When BiMnO3 [R3m] is calculated with r2SCAN+rVV10, the total magnetic moment per atom is 0.80 μB per atom. Experimentally, BiMnO3 (perovskite) has a saturation moment per atom of 0.72 μB.
When orthorhombic In3Ga2P4As [Imm2] is calculated with PBEsol, the conduction-band effective mass is 0.05 m_e.
When YAlN2 [P3m1] is calculated with PBEsol, the calculated band gap Eg is 1.76 eV.
When cubic CdNi2O4 [Fd-3m] is calculated with PBEsol, the density of states within about 0.4 eV of the Fermi energy is 0.531 states/eV per atom, the spin polarisation in the vicinity of the Fermi level is 72.14 % and the maximum site-projected spin moment is 0.725 μB.
When hexagonal SbIn2P3 [P-6m2] is calculated with PBE, the calculated band gap Eg is 0.00 eV.
When monoclinic SrSO3 [P21/m] is calculated with PBEsol, the mean Sr-site bond distance (CN = 9) is 2.682 Å.
We ran MACE-MPA-0 (machine-learned potential) on monoclinic Ge5SiN8 [Pm] (+1% strain applied along the [001] axis) and found that its atomic volume is 12.3 Å³/atom.
We ran PBEsol on a 2D sheet of SnCl5 and found that its mean NN distance is 2.608 Å, its distance between the outermost atomic planes is 5.112 Å, its a-axis lattice constant is 3.657 Å, its lattice parameter b is 13.57 Å and its avg. 1NN shell distance (Cl site) is 2.918 Å.